Computed values

According to optB88-vdW//r2SCAN+rVV10, the reaction N-H* + Hf(NMe2)4 → N-Hf(NMe2)3* + HNMe2 (Hf(NMe2)4 = tetrakis(dimethylamido)hafnium) at a full inhibitor layer of butanoic acid (bound by nPrCOOH + NH2* → C4H7O2* + NH3; 4.3 per nm²) on amorphous Si<sub>3</sub>N<sub>4</sub> with 4.3 NH<sub>2</sub> and 4.3 NH per 100 Å² of surface (1.16 nm² cell) (remark: not checked against measurements; from a constrained structure, not a true saddle; its edge-sharing tetrahedra may be unusually reactive; one patch of a glass that a learned potential made; the slab has a lower form) has a transition-state energy (relative to the separated reactants) of 4.15 eV, an activation barrier (from the adsorbed state) of 5.18 eV and a shift of the transition-state energy by the inhibitor (inhibited less uninhibited surface, each at its best site) of 5.09 eV. At the r2SCAN+rVV10 level, the reaction [C4H9O3P]H* + HfCl4 → [C4H9O3P]HfCl3* + HCl at a full inhibitor layer of butylphosphonic acid (bound by BuPO3H2 + OH* → PC4H10O3* + H2O; 3.4 per nm²) on a-MoO<sub>3</sub> surface (4.1 OH nm⁻²) representing the native oxide of molybdenum (1.46 nm² cell) (remark: not checked against measurements; from a constrained structure, not a true saddle; one patch of a glass that a learned potential made) shows a transition-state energy (relative to the separated reactants) of -0.94 eV. At the rev-vdW-DF2//r2SCAN+rVV10 level, the reaction O-H* + Ru(EtCp)2 → O-Ru(EtCp)* + EtCpH (Ru(EtCp)2 = bis(ethylcyclopentadienyl)ruthenium) at a full inhibitor layer of butanoic acid (bound by nPrCOOH + OH* → C4H7O2* + H2O; 3.4 per nm²), less one molecule per cell, on amorphous SiO<sub>2</sub> surface bearing 4.1 OH groups per nm² (1.45 nm² cell) (remark: not checked against measurements; an unconfirmed saddle; one patch of a glass that a learned potential made; the slab has a lower form) shows a transition-state energy (relative to the separated reactants) of 1.21 eV and an activation barrier (from the adsorbed state) of 1.92 eV. At the HSE06-D3(BJ)//r2SCAN+rVV10 level, the reaction O-H* + HfCl4 → O-HfCl3* + HCl at a full inhibitor layer of butylphosphonic acid (bound by BuPO3H2 + OH* → PC4H10O3* + H2O; 5.4 per nm²), less one molecule per cell, on amorphous Al2O3 with 7.2 OH per nm² (1.11 nm² cell) (remark: not checked against measurements; from a constrained structure, not a true saddle; one patch of a glass that a learned potential made; the products lie above the transition state; the reference layer relaxed to a lower form; the slab has a lower form; the top may be a constrained point on the way into the layer) shows a transition-state energy (relative to the separated reactants) of -0.39 eV and a shift of the transition-state energy by the inhibitor (inhibited less uninhibited surface, each at its best site) of 1.49 eV. According to rev-vdW-DF2//r2SCAN+rVV10, the reaction Hf(NMe2)4 → Hf(NMe2)3* + NMe2* (Hf(NMe2)4 = tetrakis(dimethylamido)hafnium) at a full inhibitor layer of pyrrole (bound by pyrrole → C4H4N* + ½ H2; 4.7 per nm²), less one molecule per cell, on clean (110) facet of W (1.48 nm² cell) (remark: not checked against measurements) has a transition-state energy (relative to the separated reactants) of 0.85 eV, an activation barrier (from the adsorbed state) of 1.82 eV, a shift of the transition-state energy by the inhibitor (inhibited less uninhibited surface, each at its best site) of 3.85 eV and a reaction energy (from the separated reactants to the adsorbed products) of 0.43 eV. At the PBE0-D3(BJ) on r2SCAN+rVV10 geometries level, the reaction Si-H + HF → Si-F + H2 of one molecule with one Si-H bond in a-Si:H (10% H, H<sub>12</sub>Si<sub>108</sub> cell) (at one 1.49 Å bond picked for a low transition state, with the attacked Si bonded to H at 1.49, H at 1.49, Si at 2.30 and Si at 2.30 Å, and the leaving H to Si at 1.49 Å, the 1st of 2 such) (remark: barely checked against measurements; a learned potential made the glass; other bonds change too; some cells of the glass have a lower form; probably about 0.2 eV too low, to judge by coupled cluster on molecules; the highest of 2 saddles) shows a transition-state energy (relative to the free gas and the empty glass) of 1.06 eV. At the optB88-vdW//r2SCAN+rVV10 level, the reaction O-[C3H9Si]* + MoO2Cl2 → O-MoOCl2(O[C3H9Si])* at a full inhibitor layer of (dimethylamino)trimethylsilane (bound by SiMe3(NMe2) + H* → SiC3H9* + C2H7N; 3.4 per nm²) on amorphous TiO<sub>2</sub> surface bearing 4.1 OH groups per nm² (1.46 nm² cell) (remark: not checked against measurements; one patch of a glass that a learned potential made) shows a transition-state energy (relative to the separated reactants) of 0.68 eV, an activation barrier (from the adsorbed state) of 1.29 eV and a reaction energy (from the separated reactants to the adsorbed products) of -0.61 eV. According to r2SCAN on r2SCAN+rVV10 geometries, the reaction Si-O + NH3 → Si-NH2 + H-O of one molecule with one Si-O bond in organosilicate glass (SiCOH) with one methyl group to each Si (modelled as Si22C22O33H66) (mean over 3 typical bonds) (remark: barely checked against measurements; the glass is a bond-switching model; probably about 0.2 eV too low, to judge by coupled cluster on molecules) has a transition-state energy (relative to the free gas and the empty glass) of 1.74 eV and an activation barrier (from the molecule's lowest state beside the bond) of 1.68 eV. At the rev-vdW-DF2//r2SCAN+rVV10 level, the reaction O-H* + Ru(EtCp)2 → O-Ru(EtCp)* + EtCpH (Ru(EtCp)2 = bis(ethylcyclopentadienyl)ruthenium) at a full inhibitor layer of butanethiol (bound by BuSH + OH* → C4H9S* + H2O; 5.2 per nm²) on amorphous InGaZnO<sub>4</sub> surface bearing 6.9 OH groups per nm² (1.16 nm² cell) (remark: not checked against measurements; from a constrained structure, not a true saddle; one patch of a glass that a learned potential made; the slab has a lower form) shows a transition-state energy (relative to the separated reactants) of 5.32 eV, an activation barrier (from the adsorbed state) of 5.95 eV and a shift of the transition-state energy by the inhibitor (inhibited less uninhibited surface, each at its best site) of 4.60 eV. According to r2SCAN+rVV10, the reaction Ru(tmm)(CO)3 → Ru(tmm)(CO)2* + CO* (Ru(tmm)(CO)3 = tricarbonyl(trimethylenemethane)ruthenium) at a full inhibitor layer of (dimethylamino)trimethylsilane (bound by SiMe3(NMe2) → SiC5H14N* + ½ H2; 1.8 per nm²), less one molecule per cell, on clean (111) facet of Pt (1.67 nm² cell) (remark: not checked against measurements) has a transition-state energy (relative to the separated reactants) of -3.82 eV, an activation barrier (from the adsorbed state) of 0.26 eV, a shift of the transition-state energy by the inhibitor (inhibited less uninhibited surface, each at its best site) of -0.12 eV and a reaction energy (from the separated reactants to the adsorbed products) of -4.12 eV. At the r2SCAN+rVV10 level, the reaction [CHO2]* + HfCl4 → Cl* + [CHO2]HfCl3* at a full inhibitor layer of HCOOH (bound by HCOOH → CHO2* + ½ H2; 7.6 per nm²), less one molecule per cell, on clean (0001) facet of Ru (1.57 nm² cell) (remark: not checked against measurements) shows a transition-state energy (relative to the separated reactants) of -1.80 eV, an activation barrier (from the adsorbed state) of 0.31 eV and a reaction energy (from the separated reactants to the adsorbed products) of -1.82 eV. At the r2SCAN+rVV10 level, the reaction Hf(NMe2)4 → Hf(NMe2)3* + NMe2* (Hf(NMe2)4 = tetrakis(dimethylamido)hafnium) at a full inhibitor layer of 3-hexyne (bound by hexyne + H* → C6H11*; 2.8 per nm²), less one molecule per cell, on Cu<sub>2</sub>O(100) model of the Cu native oxide, with 5.6 bridging OH sites per nm² (1.43 nm² cell) (remark: not checked against measurements; an unconfirmed saddle) shows a transition-state energy (relative to the separated reactants) of 0.02 eV and an activation barrier (from the adsorbed state) of 0.86 eV.